{"formula": "Co3Sn2", "sg": "Pnma", "xc": "r²SCAN", "net magnetization [μ_B/atom]": 0.84}
{"formula": "NiIr2Se4", "sg": "Fd-3m, #227", "xc": "r²SCAN", "net magnetization [μ_B/atom]": 0.00}
{"formula": "NaMnScTe3", "sg": "Cmcm", "xc": "r2SCAN+rVV10", "net magnetization [μ_B/atom]": 0.00}
{"formula": "Mg2NiSbO6", "sg": "P21/m, #11", "xc": "r2SCAN+U", "net magnetization [μ_B/atom]": 0.10}
{"formula": "Sr2Ir2O7", "sg": "Imma", "xc": "r²SCAN", "net magnetization [μ_B/atom]": 0.10}
{"formula": "YbRh2", "sg": "Fd-3m, #227", "xc": "r²SCAN", "net magnetization [μ_B/atom]": 0.00}
{"formula": "CsNpAu2Sb2", "sg": "P-3m1, #164", "xc": "r2SCAN+rVV10", "net magnetization [μ_B/atom]": 0.68}
{"formula": "Cs3CrS3", "sg": "Cmce, #64", "xc": "r2SCAN+rVV10", "net magnetization [μ_B/atom]": 0.43}
{"formula": "C6H18Mn2O16", "sg": "P-1, #2", "xc": "r2SCAN+U+rVV10", "net magnetization [μ_B/atom]": 0.12}
{"formula": "Sc11Mg9Pt4", "sg": "Cmmm, #65", "xc": "r²SCAN", "net magnetization [μ_B/atom]": 0.05}
{"formula": "Ag6SiF12", "sg": "R-3, #148", "xc": "r²SCAN", "net magnetization [μ_B/atom]": 0.11}
{"formula": "Ca2ZnRuO6", "sg": "C2/m, #12", "xc": "r²SCAN", "net magnetization [μ_B/atom]": 0.20}
{"formula": "CuSbBO5", "sg": "C2/c, #15", "xc": "r2SCAN+U", "net magnetization [μ_B/atom]": 0.00}
{"formula": "C28H24Cu2N6O12", "sg": "P-1, #2", "xc": "r2SCAN+rVV10", "net magnetization [μ_B/atom]": 0.00}
{"formula": "BaGdAgS3", "sg": "Cmcm", "xc": "r2SCAN+rVV10", "net magnetization [μ_B/atom]": 0.00}
{"formula": "LaYCo17", "sg": "R3m, #160", "xc": "r²SCAN", "net magnetization [μ_B/atom]": 1.50}
{"formula": "FeP5O15", "sg": "P21/m, #11", "xc": "r2SCAN+U+rVV10", "net magnetization [μ_B/atom]": 0.33}
{"formula": "FeNi", "sg": "C2/m, #12", "measured": "Fe0.5Ni0.5 (alloy, Fm-3m): saturation moment per atom 1.56 μB (single crystal, 300 K, disordered, volume magnetization)", "xc": "r²SCAN", "net magnetization [μ_B/atom]": 1.77}
{"formula": "Ce3AlS6", "sg": "Cmc21, #36", "xc": "r²SCAN", "net magnetization [μ_B/atom]": 0.30}
{"formula": "Ti3Rh4As4", "sg": "Pm, #6", "xc": "r²SCAN", "net magnetization [μ_B/atom]": 0.00}
{"formula": "MnFeP2", "sg": "Pmn21, #31", "xc": "r²SCAN", "net magnetization [μ_B/atom]": 0.26}
{"formula": "FeNi4Pt3", "sg": "Immm", "xc": "r²SCAN", "net magnetization [μ_B/atom]": 0.96}
{"formula": "KCu3P3O8F6", "sg": "C2/c, #15", "xc": "r2SCAN+U", "net magnetization [μ_B/atom]": 0.14}
{"formula": "FrYbCoSe3", "sg": "Cmcm, #63", "xc": "r2SCAN+rVV10", "net magnetization [μ_B/atom]": 0.14}